α-cristobalite SiO2(101) with 4.9 single silanols per nm², reaction O-H* + SiMe3(NEt2) → O-SiMe3* + HNEt2 (first ligand exchange), 1.63 nm² cell | ωB97M-V//r2SCAN+rVV10 (remark: not checked against measurements) | adsorption energy before reaction (negative if bound) -0.99 eV | reaction energy (from the separated reactants to the separated products) -1.05 eV | reaction energy (from the separated reactants to the adsorbed products, before desorption) -1.48 eV | desorption energy of the gaseous product 0.43 eV
Si(111):H with one H per top Si, etch step (*Si)SiBr3 + Br(g) → *Si• + SiBr4(g) (Br• breaking the last Si-Si back bond), 1.15 nm² supercell | rev-vdW-DF2//r2SCAN+rVV10 (remark: not checked against measurements; without the halogen atom's spin-orbit coupling) | adsorption energy before reaction (negative if bound) -0.41 eV | reaction energy (from the separated reactants to the separated products) -0.83 eV